Calculated properties

Ru(0001) with a quarter monolayer of atomic oxygen adsorbed at hcp hollows in a (2×2) arrangement, surface Ru atom (bonded to 9 Ru, and to C of the adsorbate; 1.2 Å below the adsorbate-free surface's top heavy atom) beside the adsorbed product of the step InMe3 → InMe2* + Me*, adsorbed at an areal density of 0.99/nm² by RPBE ΔSCF on r2SCAN+rVV10 geometries (remark: its lab check passed, but had no case like this; the product may have lower forms) -> core-level Ru 3d5/2 binding energy (from the Fermi level, calibrated to one measured line) 279.66 eV, core-level Ru 3d5/2 binding-energy shift (relative to the substrate's own line) -0.34 eV